Relaxed structures from a DFT study of these cases:
- a 2-atom Al cluster on bare rutile TiO2(110)
- a single Al adatom on bare rutile TiO2(110)
- a 3-atom Al cluster on bare rutile TiO2(110)
- a 4-atom Al cluster on bare rutile TiO2(110)
- a 5-atom Al cluster on bare rutile TiO2(110)
- a 6-atom Al cluster on bare rutile TiO2(110)

They can include metastable forms and reference structures, such as a clean host or a free molecule. Learned potentials proposed many of the starting structures, and made any amorphous part.

A slab (Al2H12O78Ti36, net moment 3 μB), relaxed in PBEsol with the first 54 atoms held:
128
Lattice="10.9719 0 0 3.3121 10.4601 0 0 0 28.6" pbc="T T F"
H 0.693 0.504 2
H 3.074 2.247 2
H 5.455 3.991 2
H 7.836 5.734 2
H 10.216 7.477 2
H 12.597 9.221 2
H 6.2 1.511 2.433
O 2.484 1.582 2.391
O 4.865 3.325 2.391
H 8.581 3.255 2.433
H 10.962 4.998 2.433
O 7.245 5.068 2.391
H 2.371 6.741 2.433
O 9.626 6.812 2.391
H 4.751 8.485 2.433
O 12.007 8.555 2.391
H 7.132 10.228 2.433
O 3.415 10.298 2.391
O 6.676 0.872 3.001
O 9.057 2.615 3.001
O 11.438 4.358 3.001
O 2.846 6.102 3.001
O 5.227 7.845 3.001
O 7.608 9.588 3.001
Ti 0 0 4.27
Ti 5.486 0 4.27
O 9.032 0.152 4.27
O 4.321 1.591 4.27
Ti 2.381 1.743 4.27
Ti 7.867 1.743 4.27
O 11.413 1.895 4.27
O 6.701 3.335 4.27
Ti 4.761 3.487 4.27
Ti 10.247 3.487 4.27
O 2.821 3.639 4.27
O 9.082 5.078 4.27
Ti 1.656 5.23 4.27
Ti 7.142 5.23 4.27
O 5.202 5.382 4.27
O 11.463 6.822 4.27
Ti 4.037 6.973 4.27
Ti 9.523 6.973 4.27
O 7.583 7.125 4.27
O 2.871 8.565 4.27
Ti 6.417 8.717 4.27
Ti 11.903 8.717 4.27
O 9.964 8.869 4.27
O 5.252 10.308 4.27
O 6.676 0.872 5.538
O 9.057 2.615 5.538
O 11.438 4.358 5.538
O 2.846 6.102 5.538
O 5.227 7.845 5.538
O 7.608 9.588 5.538
O 2.4 1.637 6.311
O 4.814 3.418 6.287
O 7.319 5.245 6.274
O 9.502 6.896 6.318
O 11.966 8.688 6.297
O 3.354 10.428 6.337
Ti 6.161 4.298 7.243
Ti 3.66 2.441 7.326
Ti 2.78 6.183 7.42
Ti 10.664 7.803 7.382
Ti 1.133 0.843 7.511
O 2.443 4.143 7.511
Ti 11.353 4.347 7.499
O 4.821 5.874 7.482
Ti 5.264 7.93 7.52
O 9.59 9.395 7.53
Ti 13.063 9.556 7.508
O 8.668 0.678 7.553
O 11.054 2.458 7.552
O 7.133 2.749 7.624
O 11.9 6.239 7.576
O 7.169 7.637 7.611
O 3.303 7.973 7.601
Ti 6.739 0.811 7.678
O 4.761 1.001 7.667
Ti 9.096 2.559 7.723
O 9.497 4.52 7.744
Ti 7.669 9.527 7.713
O 5.685 9.746 7.668
Ti 8.346 6.109 7.765
O 2.45 1.974 8.937
O 6.835 5.196 8.871
O 9.69 7.064 8.864
O 11.954 8.691 8.862
O 3.333 10.458 8.882
O 4.609 3.634 8.993
Al 2.57 3.939 9.297
Al 4.949 5.676 9.268
O 3.089 5.745 9.494
O 6.743 0.785 9.575
O 9.173 2.526 9.599
O 11.774 4.254 9.638
O 5.21 7.469 9.597
O 7.686 9.458 9.592
Ti 9.56 6.861 10.648
Ti 11.952 8.659 10.646
Ti 2.445 1.525 10.745
Ti 7.385 5.156 10.671
Ti 3.385 10.403 10.679
Ti 4.946 3.267 10.804
O 5.308 10.155 10.927
O 9.116 0.012 11.032
Ti 7.969 1.622 11.043
O 6.793 3.287 11.009
O 9.251 4.983 11.02
O 5.278 5.263 11.023
O 11.522 6.78 11.029
O 2.901 8.503 11.024
O 10.077 8.742 11.035
Ti 8.955 10.34 11.037
O 4.378 1.519 11.064
O 0.583 1.744 11.149
Ti 10.327 3.331 11.102
O 2.926 3.542 11.054
O 7.677 6.975 11.137
Ti 6.595 8.634 11.087
Ti 4.093 7.053 11.347
Ti 12.567 5.233 11.367
O 6.758 0.795 12.125
O 9.147 2.498 12.148
O 7.7 9.511 12.142
O 11.46 4.251 12.3
O 2.916 6.05 12.312
O 5.337 7.847 12.274

A slab (Al2H12O78Ti36, net moment 3 μB), relaxed in rev-vdW-DF2 with the first 54 atoms held:
128
Lattice="10.9719 0 0 3.3121 10.4601 0 0 0 28.6" pbc="T T F"
H 0.693 0.504 2
H 3.074 2.247 2
H 5.455 3.991 2
H 7.836 5.734 2
H 10.216 7.477 2
H 12.597 9.221 2
H 6.2 1.511 2.433
O 2.484 1.582 2.391
O 4.865 3.325 2.391
H 8.581 3.255 2.433
H 10.962 4.998 2.433
O 7.245 5.068 2.391
H 2.371 6.741 2.433
O 9.626 6.812 2.391
H 4.751 8.485 2.433
O 12.007 8.555 2.391
H 7.132 10.228 2.433
O 3.415 10.298 2.391
O 6.676 0.872 3.001
O 9.057 2.615 3.001
O 11.438 4.358 3.001
O 2.846 6.102 3.001
O 5.227 7.845 3.001
O 7.608 9.588 3.001
Ti 0 0 4.27
Ti 5.486 0 4.27
O 9.032 0.152 4.27
O 4.321 1.591 4.27
Ti 2.381 1.743 4.27
Ti 7.867 1.743 4.27
O 11.413 1.895 4.27
O 6.701 3.335 4.27
Ti 4.761 3.487 4.27
Ti 10.247 3.487 4.27
O 2.821 3.639 4.27
O 9.082 5.078 4.27
Ti 1.656 5.23 4.27
Ti 7.142 5.23 4.27
O 5.202 5.382 4.27
O 11.463 6.822 4.27
Ti 4.037 6.973 4.27
Ti 9.523 6.973 4.27
O 7.583 7.125 4.27
O 2.871 8.565 4.27
Ti 6.417 8.717 4.27
Ti 11.903 8.717 4.27
O 9.964 8.869 4.27
O 5.252 10.308 4.27
O 6.676 0.872 5.538
O 9.057 2.615 5.538
O 11.438 4.358 5.538
O 2.846 6.102 5.538
O 5.227 7.845 5.538
O 7.608 9.588 5.538
O 2.408 1.648 6.327
O 4.811 3.422 6.303
O 7.305 5.233 6.286
O 9.516 6.891 6.329
O 11.965 8.678 6.312
O 3.358 10.425 6.349
Ti 6.156 4.293 7.285
Ti 3.664 2.446 7.364
Ti 2.787 6.176 7.439
Ti 10.666 7.799 7.422
Ti 1.138 0.841 7.533
Ti 11.353 4.347 7.49
O 4.825 5.875 7.521
Ti 5.264 7.929 7.536
Ti 13.064 9.553 7.53
O 8.671 0.677 7.573
O 11.059 2.458 7.582
O 2.437 4.143 7.555
O 11.9 6.235 7.62
O 7.172 7.634 7.623
O 3.308 7.974 7.627
O 9.593 9.391 7.558
Ti 6.745 0.808 7.733
O 4.763 1 7.708
O 7.133 2.745 7.672
O 5.691 9.75 7.705
Ti 9.103 2.557 7.783
O 9.493 4.516 7.776
Ti 8.347 6.106 7.772
Ti 7.672 9.522 7.765
O 0.021 0.002 8.916
O 6.843 5.199 8.921
O 9.679 7.056 8.912
O 11.958 8.688 8.903
O 2.445 1.975 8.983
O 4.615 3.632 9.033
Al 4.954 5.69 9.316
Al 2.554 3.946 9.35
O 3.096 5.743 9.54
O 6.756 0.769 9.629
O 7.701 9.434 9.642
O 9.186 2.51 9.658
O 11.77 4.24 9.729
O 5.231 7.474 9.652
Ti 7.39 5.141 10.734
Ti 9.577 6.853 10.707
Ti 11.969 8.64 10.695
Ti 3.396 10.388 10.721
Ti 2.447 1.513 10.798
Ti 4.949 3.259 10.853
O 5.319 10.134 10.967
O 4.388 1.504 11.102
Ti 7.983 1.608 11.125
O 6.801 3.273 11.065
O 2.935 3.542 11.111
O 9.263 4.969 11.071
O 5.279 5.263 11.077
O 11.541 6.761 11.091
O 2.917 8.48 11.07
Ti 6.595 8.614 11.148
O 10.089 8.731 11.102
Ti 8.961 10.327 11.11
O 12.436 10.456 11.095
O 0.587 1.728 11.228
Ti 10.347 3.323 11.173
O 7.691 6.961 11.206
Ti 4.104 7.029 11.438
Ti 12.578 5.208 11.471
O 6.761 0.785 12.21
O 9.153 2.491 12.231
O 7.7 9.502 12.215
O 11.463 4.237 12.413
O 2.93 6.035 12.424
O 5.348 7.834 12.365

A slab (Al2H12O78Ti36, net moment 0.6 μB), relaxed in PBEsol with the first 54 atoms held:
128
Lattice="10.9719 0 0 3.3121 10.4601 0 0 0 28.6" pbc="T T F"
H 0.693 0.504 2
H 3.074 2.247 2
H 5.455 3.991 2
H 7.836 5.734 2
H 10.216 7.477 2
H 12.597 9.221 2
H 6.2 1.511 2.433
O 2.484 1.582 2.391
O 4.865 3.325 2.391
H 8.581 3.255 2.433
H 10.962 4.998 2.433
O 7.245 5.068 2.391
H 2.371 6.741 2.433
O 9.626 6.812 2.391
H 4.751 8.485 2.433
O 12.007 8.555 2.391
H 7.132 10.228 2.433
O 3.415 10.298 2.391
O 6.676 0.872 3.001
O 9.057 2.615 3.001
O 11.438 4.358 3.001
O 2.846 6.102 3.001
O 5.227 7.845 3.001
O 7.608 9.588 3.001
Ti 0 0 4.27
Ti 5.486 0 4.27
O 9.032 0.152 4.27
O 4.321 1.591 4.27
Ti 2.381 1.743 4.27
Ti 7.867 1.743 4.27
O 11.413 1.895 4.27
O 6.701 3.335 4.27
Ti 4.761 3.487 4.27
Ti 10.247 3.487 4.27
O 2.821 3.639 4.27
O 9.082 5.078 4.27
Ti 1.656 5.23 4.27
Ti 7.142 5.23 4.27
O 5.202 5.382 4.27
O 11.463 6.822 4.27
Ti 4.037 6.973 4.27
Ti 9.523 6.973 4.27
O 7.583 7.125 4.27
O 2.871 8.565 4.27
Ti 6.417 8.717 4.27
Ti 11.903 8.717 4.27
O 9.964 8.869 4.27
O 5.252 10.308 4.27
O 6.676 0.872 5.538
O 9.057 2.615 5.538
O 11.438 4.358 5.538
O 2.846 6.102 5.538
O 5.227 7.845 5.538
O 7.608 9.588 5.538
O 2.401 1.718 6.317
O 4.786 3.471 6.314
O 7.165 5.213 6.314
O 9.555 6.959 6.317
O 11.933 8.687 6.32
O 3.347 10.434 6.32
O 8.645 0.691 7.522
Ti 1.228 0.839 7.479
Ti 6.688 0.835 7.526
O 11.021 2.429 7.541
Ti 3.592 2.601 7.464
Ti 9.098 2.6 7.526
Ti 5.979 4.339 7.472
Ti 8.356 6.09 7.464
Ti 10.75 7.811 7.479
O 9.582 9.411 7.542
Ti 13.124 9.566 7.469
O 4.753 1.03 7.565
O 7.122 2.771 7.586
O 2.422 4.169 7.562
O 9.497 4.505 7.564
O 4.814 5.923 7.557
O 11.881 6.25 7.603
O 7.207 7.674 7.562
O 3.296 7.997 7.599
O 5.681 9.744 7.603
Ti 11.458 4.332 7.697
Ti 2.872 6.077 7.669
Ti 5.252 7.82 7.669
Ti 7.635 9.568 7.696
O 10.966 0.004 8.873
O 2.403 1.729 8.868
O 4.753 3.493 8.854
O 7.152 5.249 8.854
O 9.543 6.957 8.868
O 11.915 8.732 8.872
O 6.702 0.814 9.512
O 9.115 2.583 9.512
O 11.425 4.288 9.583
O 2.876 6.036 9.561
O 5.291 7.804 9.562
O 7.687 9.585 9.582
Ti 7.75 1.917 10.551
Ti 4.717 3.496 10.636
Ti 7.158 5.285 10.636
Ti 2.43 1.7 10.652
Ti 9.562 6.921 10.652
Ti 11.942 8.633 10.651
Ti 3.391 10.409 10.651
O 6.68 3.377 10.892
O 2.892 8.551 10.942
O 4.357 1.621 10.998
O 11.47 1.809 11.03
Ti 10.306 3.445 11.043
O 2.847 3.564 11.014
O 9.055 5.062 11.001
Ti 1.7 5.203 11.023
O 5.261 5.315 11.044
O 11.477 6.817 10.989
Ti 4.071 6.942 11.009
O 7.659 7.089 11.014
Ti 6.445 8.678 11.023
O 10.041 8.797 11.029
O 5.264 10.302 10.989
Ti 8.835 10.401 11.04
O 9.13 0.028 11.241
O 6.86 0.875 12.07
O 9.009 2.444 12.073
O 11.439 4.32 12.112
O 2.868 6.075 12.094
O 5.259 7.826 12.095
O 7.658 9.586 12.113
Al 8.526 0.85 12.82
Al 8.982 0.005 15.449

A slab (Al2H12O78Ti36, net moment 0.7 μB), relaxed in rev-vdW-DF2 with the first 54 atoms held:
128
Lattice="10.9719 0 0 3.3121 10.4601 0 0 0 28.6" pbc="T T F"
H 0.693 0.504 2
H 3.074 2.247 2
H 5.455 3.991 2
H 7.836 5.734 2
H 10.216 7.477 2
H 12.597 9.221 2
H 6.2 1.511 2.433
O 2.484 1.582 2.391
O 4.865 3.325 2.391
H 8.581 3.255 2.433
H 10.962 4.998 2.433
O 7.245 5.068 2.391
H 2.371 6.741 2.433
O 9.626 6.812 2.391
H 4.751 8.485 2.433
O 12.007 8.555 2.391
H 7.132 10.228 2.433
O 3.415 10.298 2.391
O 6.676 0.872 3.001
O 9.057 2.615 3.001
O 11.438 4.358 3.001
O 2.846 6.102 3.001
O 5.227 7.845 3.001
O 7.608 9.588 3.001
Ti 0 0 4.27
Ti 5.486 0 4.27
O 9.032 0.152 4.27
O 4.321 1.591 4.27
Ti 2.381 1.743 4.27
Ti 7.867 1.743 4.27
O 11.413 1.895 4.27
O 6.701 3.335 4.27
Ti 4.761 3.487 4.27
Ti 10.247 3.487 4.27
O 2.821 3.639 4.27
O 9.082 5.078 4.27
Ti 1.656 5.23 4.27
Ti 7.142 5.23 4.27
O 5.202 5.382 4.27
O 11.463 6.822 4.27
Ti 4.037 6.973 4.27
Ti 9.523 6.973 4.27
O 7.583 7.125 4.27
O 2.871 8.565 4.27
Ti 6.417 8.717 4.27
Ti 11.903 8.717 4.27
O 9.964 8.869 4.27
O 5.252 10.308 4.27
O 6.676 0.872 5.538
O 9.057 2.615 5.538
O 11.438 4.358 5.538
O 2.846 6.102 5.538
O 5.227 7.845 5.538
O 7.608 9.588 5.538
O 2.404 1.718 6.329
O 4.786 3.47 6.326
O 7.165 5.212 6.327
O 9.554 6.954 6.329
O 11.933 8.684 6.33
O 3.349 10.433 6.33
O 8.646 0.69 7.542
Ti 6.68 0.844 7.54
Ti 1.221 0.852 7.498
Ti 3.583 2.615 7.489
Ti 9.09 2.61 7.54
Ti 5.967 4.354 7.496
Ti 8.345 6.102 7.489
Ti 10.74 7.821 7.497
Ti 13.114 9.578 7.489
O 4.752 1.03 7.597
O 11.023 2.429 7.565
O 7.123 2.769 7.61
O 2.423 4.17 7.589
O 9.497 4.504 7.597
O 4.814 5.922 7.584
O 11.881 6.249 7.632
O 7.206 7.673 7.589
O 3.295 7.997 7.627
O 9.582 9.408 7.564
O 5.681 9.744 7.633
Ti 11.452 4.339 7.749
Ti 2.864 6.087 7.711
Ti 5.244 7.83 7.711
Ti 7.63 9.575 7.748
O 10.966 0.004 8.904
O 2.401 1.732 8.903
O 4.756 3.492 8.891
O 7.151 5.246 8.891
O 9.541 6.959 8.903
O 11.913 8.734 8.903
O 6.703 0.802 9.551
O 9.124 2.574 9.552
O 11.433 4.291 9.633
O 2.879 6.041 9.61
O 5.283 7.803 9.61
O 7.684 9.58 9.632
Ti 7.772 1.881 10.588
Ti 2.428 1.703 10.696
Ti 4.732 3.488 10.683
Ti 7.16 5.268 10.683
Ti 9.559 6.923 10.696
Ti 11.937 8.642 10.689
Ti 3.385 10.415 10.69
O 6.692 3.359 10.935
O 4.358 1.613 11.045
O 9.061 5.056 11.047
O 11.478 6.816 11.035
O 2.882 8.562 11.02
O 5.264 10.3 11.034
O 11.47 1.813 11.089
Ti 10.298 3.442 11.117
O 2.852 3.567 11.065
Ti 1.698 5.2 11.091
O 5.261 5.313 11.101
Ti 4.068 6.942 11.076
O 7.654 7.083 11.065
Ti 6.444 8.676 11.091
O 10.036 8.797 11.088
Ti 8.836 10.406 11.116
O 9.106 0.063 11.249
O 6.857 0.872 12.149
O 9.013 2.448 12.15
O 11.438 4.319 12.193
O 2.865 6.078 12.174
O 5.255 7.829 12.173
O 7.654 9.585 12.193
Al 8.532 0.844 12.889
Al 12.434 10.152 15.381

A slab (Al3H12O78Ti36, net moment 1.7 μB), relaxed in r2SCAN+rVV10 with the first 54 atoms held:
129
Lattice="10.9719 0 0 3.3121 10.4601 0 0 0 28.6" pbc="T T F"
H 0.693 0.504 2
H 3.074 2.247 2
H 5.455 3.991 2
H 7.836 5.734 2
H 10.216 7.477 2
H 12.597 9.221 2
H 6.2 1.511 2.433
O 2.484 1.582 2.391
O 4.865 3.325 2.391
H 8.581 3.255 2.433
H 10.962 4.998 2.433
O 7.245 5.068 2.391
H 2.371 6.741 2.433
O 9.626 6.812 2.391
H 4.751 8.485 2.433
O 12.007 8.555 2.391
H 7.132 10.228 2.433
O 3.415 10.298 2.391
O 6.676 0.872 3.001
O 9.057 2.615 3.001
O 11.438 4.358 3.001
O 2.846 6.102 3.001
O 5.227 7.845 3.001
O 7.608 9.588 3.001
Ti 0 0 4.27
Ti 5.486 0 4.27
O 9.032 0.152 4.27
O 4.321 1.591 4.27
Ti 2.381 1.743 4.27
Ti 7.867 1.743 4.27
O 11.413 1.895 4.27
O 6.701 3.335 4.27
Ti 4.761 3.487 4.27
Ti 10.247 3.487 4.27
O 2.821 3.639 4.27
O 9.082 5.078 4.27
Ti 1.656 5.23 4.27
Ti 7.142 5.23 4.27
O 5.202 5.382 4.27
O 11.463 6.822 4.27
Ti 4.037 6.973 4.27
Ti 9.523 6.973 4.27
O 7.583 7.125 4.27
O 2.871 8.565 4.27
Ti 6.417 8.717 4.27
Ti 11.903 8.717 4.27
O 9.964 8.869 4.27
O 5.252 10.308 4.27
O 6.676 0.872 5.538
O 9.057 2.615 5.538
O 11.438 4.358 5.538
O 2.846 6.102 5.538
O 5.227 7.845 5.538
O 7.608 9.588 5.538
O 2.415 1.712 6.311
O 4.786 3.46 6.311
O 7.176 5.197 6.305
O 9.555 6.932 6.309
O 11.937 8.69 6.308
O 3.347 10.43 6.316
Ti 6.68 0.83 7.548
Ti 1.214 0.869 7.476
O 11.024 2.437 7.529
Ti 3.583 2.622 7.474
Ti 9.087 2.61 7.506
Ti 5.985 4.332 7.487
O 4.812 5.925 7.504
Ti 8.341 6.086 7.483
O 7.2 7.678 7.55
Ti 5.237 7.814 7.5
Ti 10.752 7.797 7.463
O 9.574 9.403 7.505
Ti 7.647 9.582 7.547
Ti 13.11 9.567 7.474
O 8.637 0.686 7.564
O 4.753 1.017 7.567
O 7.13 2.744 7.604
O 2.429 4.187 7.564
O 9.508 4.496 7.595
O 11.899 6.24 7.621
O 3.307 7.986 7.576
O 5.69 9.732 7.632
Ti 11.458 4.338 7.719
Ti 2.887 6.075 7.673
O 7.121 5.237 8.847
O 9.533 6.991 8.847
O 11.918 8.696 8.848
O 0.004 0.004 8.852
O 2.385 1.769 8.85
O 4.755 3.509 8.87
O 9.164 2.561 9.521
O 5.253 7.727 9.507
O 6.661 0.715 9.583
O 11.482 4.281 9.625
O 2.962 6.053 9.623
O 7.73 9.601 9.607
Ti 8.003 1.559 10.499
Ti 6.307 8.832 10.497
Ti 9.651 7.002 10.638
Ti 3.329 10.441 10.635
Ti 2.425 1.791 10.654
Ti 4.723 3.389 10.668
Ti 7.319 5.185 10.66
Ti 11.916 8.632 10.654
O 6.746 3.248 10.847
O 9.145 5.086 10.936
O 5.254 10.32 10.863
O 9.094 0.088 10.967
O 11.517 6.787 11.032
Ti 4.003 6.944 11.04
O 2.926 8.582 11.009
O 4.305 1.53 11.058
O 11.418 1.8 11.09
Ti 10.308 3.434 11.086
O 2.856 3.603 11.126
Ti 1.686 5.176 11.082
O 7.643 7.079 11.061
O 10.05 8.86 11.147
Ti 8.82 10.392 11.195
O 5.364 5.264 11.422
O 5.371 7.921 12.028
O 8.868 2.609 12.091
O 6.69 1.07 12.173
O 11.438 4.31 12.168
O 2.891 6.109 12.162
O 7.607 9.315 12.215
Al 7.154 2.792 12.615
Al 6.987 7.636 12.716
Al 6.078 5.141 13.199

A slab (Al3H12O78Ti36, net moment 0.4 μB), relaxed in r2SCAN+rVV10 with the first 54 atoms held:
129
Lattice="10.9719 0 0 3.3121 10.4601 0 0 0 28.6" pbc="T T F"
H 0.693 0.504 2
H 3.074 2.247 2
H 5.455 3.991 2
H 7.836 5.734 2
H 10.216 7.477 2
H 12.597 9.221 2
H 6.2 1.511 2.433
O 2.484 1.582 2.391
O 4.865 3.325 2.391
H 8.581 3.255 2.433
H 10.962 4.998 2.433
O 7.245 5.068 2.391
H 2.371 6.741 2.433
O 9.626 6.812 2.391
H 4.751 8.485 2.433
O 12.007 8.555 2.391
H 7.132 10.228 2.433
O 3.415 10.298 2.391
O 6.676 0.872 3.001
O 9.057 2.615 3.001
O 11.438 4.358 3.001
O 2.846 6.102 3.001
O 5.227 7.845 3.001
O 7.608 9.588 3.001
Ti 0 0 4.27
Ti 5.486 0 4.27
O 9.032 0.152 4.27
O 4.321 1.591 4.27
Ti 2.381 1.743 4.27
Ti 7.867 1.743 4.27
O 11.413 1.895 4.27
O 6.701 3.335 4.27
Ti 4.761 3.487 4.27
Ti 10.247 3.487 4.27
O 2.821 3.639 4.27
O 9.082 5.078 4.27
Ti 1.656 5.23 4.27
Ti 7.142 5.23 4.27
O 5.202 5.382 4.27
O 11.463 6.822 4.27
Ti 4.037 6.973 4.27
Ti 9.523 6.973 4.27
O 7.583 7.125 4.27
O 2.871 8.565 4.27
Ti 6.417 8.717 4.27
Ti 11.903 8.717 4.27
O 9.964 8.869 4.27
O 5.252 10.308 4.27
O 6.676 0.872 5.538
O 9.057 2.615 5.538
O 11.438 4.358 5.538
O 2.846 6.102 5.538
O 5.227 7.845 5.538
O 7.608 9.588 5.538
O 2.403 1.735 6.317
O 4.768 3.466 6.317
O 7.174 5.227 6.315
O 9.538 6.959 6.318
O 11.928 8.71 6.319
O 3.325 10.443 6.316
Ti 5.972 4.347 7.439
Ti 1.206 0.853 7.472
Ti 6.668 0.853 7.519
Ti 3.567 2.597 7.49
Ti 9.088 2.614 7.521
Ti 2.839 6.082 7.519
Ti 8.373 6.105 7.483
Ti 5.261 7.835 7.521
Ti 10.733 7.845 7.482
Ti 13.111 9.577 7.495
O 8.634 0.706 7.587
O 4.741 1.021 7.591
O 11.018 2.453 7.559
O 7.124 2.767 7.572
O 2.423 4.188 7.578
O 9.506 4.512 7.592
O 4.806 5.933 7.559
O 11.885 6.246 7.568
O 7.189 7.676 7.58
O 3.296 7.994 7.6
O 9.56 9.421 7.556
O 5.683 9.739 7.571
Ti 11.45 4.347 7.751
Ti 7.618 9.58 7.75
O 0.032 0.009 8.851
O 2.387 1.733 8.87
O 4.782 3.488 8.859
O 7.144 5.217 8.857
O 9.549 6.977 8.871
O 11.894 8.696 8.853
O 6.658 0.813 9.553
O 9.126 2.622 9.555
O 2.809 6.068 9.553
O 5.28 7.875 9.554
O 11.456 4.346 9.656
O 7.625 9.576 9.656
Ti 8.016 1.545 10.541
Ti 3.914 7.147 10.54
Ti 4.718 3.434 10.624
Ti 7.213 5.261 10.621
Ti 0.082 0.04 10.654
Ti 2.341 1.693 10.679
Ti 9.592 7.003 10.682
Ti 11.85 8.657 10.659
O 2.854 8.598 10.947
O 9.08 0.097 10.954
O 4.337 1.625 11.02
O 2.88 3.615 11.026
O 9.056 5.082 11.018
O 7.6 7.07 11.025
Ti 5.481 0.002 11.108
O 11.401 1.877 11.097
O 6.692 3.359 11.073
Ti 10.252 3.495 11.109
Ti 1.678 5.196 11.107
O 5.244 5.337 11.076
O 11.504 6.819 11.097
Ti 6.448 8.689 11.108
O 9.995 8.88 11.103
O 5.252 10.274 11.09
O 6.738 1.046 12.138
O 8.882 2.617 12.141
O 3.051 6.082 12.137
O 5.195 7.651 12.14
O 11.452 4.348 12.189
O 7.62 9.579 12.188
Al 7.186 2.681 12.742
Al 4.744 6.016 12.743
Al 5.967 4.349 14.422

A slab (Al3H12O78Ti36, net moment 3 μB), relaxed in r2SCAN+rVV10 with the first 54 atoms held:
129
Lattice="10.9719 0 0 3.3121 10.4601 0 0 0 28.6" pbc="T T F"
H 0.693 0.504 2
H 3.074 2.247 2
H 5.455 3.991 2
H 7.836 5.734 2
H 10.216 7.477 2
H 12.597 9.221 2
H 6.2 1.511 2.433
O 2.484 1.582 2.391
O 4.865 3.325 2.391
H 8.581 3.255 2.433
H 10.962 4.998 2.433
O 7.245 5.068 2.391
H 2.371 6.741 2.433
O 9.626 6.812 2.391
H 4.751 8.485 2.433
O 12.007 8.555 2.391
H 7.132 10.228 2.433
O 3.415 10.298 2.391
O 6.676 0.872 3.001
O 9.057 2.615 3.001
O 11.438 4.358 3.001
O 2.846 6.102 3.001
O 5.227 7.845 3.001
O 7.608 9.588 3.001
Ti 0 0 4.27
Ti 5.486 0 4.27
O 9.032 0.152 4.27
O 4.321 1.591 4.27
Ti 2.381 1.743 4.27
Ti 7.867 1.743 4.27
O 11.413 1.895 4.27
O 6.701 3.335 4.27
Ti 4.761 3.487 4.27
Ti 10.247 3.487 4.27
O 2.821 3.639 4.27
O 9.082 5.078 4.27
Ti 1.656 5.23 4.27
Ti 7.142 5.23 4.27
O 5.202 5.382 4.27
O 11.463 6.822 4.27
Ti 4.037 6.973 4.27
Ti 9.523 6.973 4.27
O 7.583 7.125 4.27
O 2.871 8.565 4.27
Ti 6.417 8.717 4.27
Ti 11.903 8.717 4.27
O 9.964 8.869 4.27
O 5.252 10.308 4.27
O 6.676 0.872 5.538
O 9.057 2.615 5.538
O 11.438 4.358 5.538
O 2.846 6.102 5.538
O 5.227 7.845 5.538
O 7.608 9.588 5.538
O 2.401 1.733 6.314
O 4.777 3.471 6.318
O 7.17 5.225 6.316
O 9.541 6.961 6.316
O 11.931 8.712 6.32
O 3.319 10.44 6.319
Ti 1.197 0.857 7.466
Ti 6.707 0.878 7.509
Ti 3.576 2.6 7.489
Ti 11.433 4.341 7.518
Ti 5.971 4.354 7.452
Ti 2.875 6.107 7.51
Ti 8.359 6.102 7.478
Ti 10.739 7.848 7.484
Ti 7.605 9.567 7.517
Ti 13.107 9.578 7.504
O 8.635 0.706 7.577
O 4.742 1.023 7.597
O 11.009 2.445 7.557
O 7.129 2.772 7.567
O 2.425 4.188 7.584
O 9.504 4.509 7.588
O 4.812 5.935 7.556
O 11.889 6.248 7.577
O 7.186 7.675 7.577
O 3.298 7.995 7.588
O 9.563 9.424 7.565
O 5.672 9.733 7.568
Ti 9.073 2.606 7.749
Ti 5.241 7.837 7.749
O 0.025 0.005 8.874
O 2.377 1.726 8.852
O 4.791 3.494 8.86
O 7.153 5.223 8.88
O 9.544 6.974 8.865
O 11.905 8.703 8.877
O 6.729 0.919 9.534
O 2.932 6.103 9.534
O 7.558 9.556 9.55
O 9.071 2.6 9.646
O 11.418 4.286 9.55
O 5.242 7.829 9.646
Ti 5.395 0.155 10.519
Ti 1.798 5.068 10.521
Ti 4.808 3.501 10.637
Ti 9.516 6.947 10.65
Ti 0.079 0.037 10.675
Ti 2.337 1.69 10.652
Ti 7.157 5.22 10.662
Ti 12.011 8.774 10.689
O 4.321 1.636 10.94
O 2.885 3.597 10.947
O 9.073 0.129 11.018
O 6.684 3.341 11.029
O 9.063 5.097 11.006
O 5.224 5.335 11.034
O 11.461 6.819 11.002
O 7.616 7.072 11.013
O 2.883 8.581 11.012
O 9.982 8.839 11.005
Ti 7.904 1.734 11.089
O 11.45 1.91 11.092
Ti 10.265 3.5 11.111
Ti 4.06 6.984 11.089
Ti 6.457 8.701 11.111
O 5.299 10.311 11.086
O 6.64 0.684 12.092
O 11.497 4.544 12.12
O 2.676 6.098 12.092
O 7.822 9.564 12.119
O 9.058 2.624 12.174
O 5.255 7.818 12.174
Al 11.941 6.209 12.721
Al 9.543 9.484 12.722
Al 10.894 7.957 14.268
